{"compound": "CsRh2As2", "space_group": "I4/mmm", "method": "r²SCAN", "volume [Å³/atom]": 24.0}